DFT results

single-layer α-In2Se3-structured In2SeTe2 with atomic planes Se/In/Te/In/Te from the bottom up, polar form with its fourfold metal at the bottom, uniform polarization reversal at fixed lattice, starting from fourfold metal below and sixfold above, s = path length over all atoms by r²SCAN+rVV10 (remark: not checked against measurements; rough, as the gap is nearly or fully closed) -> relative energy ΔE at path coordinate s = 0.4 Å 4.3 meV per 5-atom cell, relative energy ΔE at path coordinate s = 0.81 Å 12.5 meV per 5-atom cell, relative energy ΔE at path coordinate s = 1.22 Å 18.9 meV per 5-atom cell, relative energy ΔE at path coordinate s = 1.62 Å 17.6 meV per 5-atom cell, relative energy ΔE at path coordinate s = 2.03 Å 8.5 meV per 5-atom cell, relative energy ΔE at path coordinate s = 2.44 Å -0.50 meV per 5-atom cell